Computed values

Compound; Symmetry; Method; Hole eff. mass (directional harmonic avg.) [m0]
AgAlSe2; P3m1; MVS; 0.587